DFT results

Ca2ZnGe3 (No. 194), (11-28) face by r2SCAN -> E_vac − E_VBM 3.77 eV
As2TeSe2 (C2/m), (100) surface by r2SCAN -> E_vac − E_VBM 5.09 eV
In4SeS5 (Pmmn), (021) surface by r2SCAN -> E_vac − E_VBM 6.36 eV
SiO2 (silicon(IV) oxide) (No. 12), (001) face by r2SCAN -> E_vac − E_VBM 8.43 eV; vs measured: SiO2 (amorphous): ionisation energy = 9.4 eV
ilmenite-type MgSnO3 (R-3), (0001) surface by r2SCAN -> E_vac − E_VBM 6.21 eV
Cu4TiS4 (No. 121), (001) face by r2SCAN -> E_vac − E_VBM 5.80 eV
Hg4SeS3 (Pmn21), (110) surface by r2SCAN+rVV10 -> E_vac − E_VBM 5.66 eV
YS2 (yttrium disulfide) (No. 14), (112) face by r2SCAN -> E_vac − E_VBM 4.91 eV
K2NaSb (No. 194), (0001) face by r2SCAN -> E_vac − E_VBM 2.11 eV
AgTaF6 (silver hexafluorotantalate) (No. 132), (102) face by r2SCAN+rVV10 -> E_vac − E_VBM 7.73 eV
chalcopyrite MgSiAs2 (I-42d), (110) surface by r2SCAN+rVV10 -> E_vac − E_VBM 5.49 eV
bunsenite (nickelous oxide), (100) face by r2SCAN+U -> E_vac − E_VBM 5.23 eV; vs measured: NiO (Fm-3m): ionisation energy = 5.4 eV
SrZnAsF (No. 129), (102) face by r2SCAN -> E_vac − E_VBM 3.56 eV
SiTeS (No. 14), (100) face by r2SCAN -> E_vac − E_VBM 5.88 eV
Ba2Ca2Sb2O (No. 139), (001) face by r2SCAN+rVV10 -> E_vac − E_VBM 2.76 eV
LiCaBi (F-43m), (110) surface by r2SCAN -> E_vac − E_VBM 4.04 eV
Sr2Ca2As2O (No. 139), (001) face by r2SCAN+rVV10 -> E_vac − E_VBM 3.01 eV
In2AlAsS3 (No. 8), (010) face by r2SCAN+rVV10 -> E_vac − E_VBM 5.96 eV
α-gallium germanium telluride, (0001) face by r2SCAN+rVV10 -> E_vac − E_VBM 5.20 eV
ZnAl2GeN4 (No. 31), (010) face by r2SCAN -> E_vac − E_VBM 5.47 eV
half-Heusler titanium cobalt antimonide, (110) face, NM calculation by r2SCAN -> E_vac − E_VBM 4.42 eV
C12H7O3F (No. 2), (011) face by r2SCAN+rVV10 -> E_vac − E_VBM 5.62 eV
ZrTaN3 (No. 62), (110) face by r2SCAN -> E_vac − E_VBM 6.00 eV
K2ZrO3 (potassium metazirconate) (No. 62), (011) face by r2SCAN -> E_vac − E_VBM 3.75 eV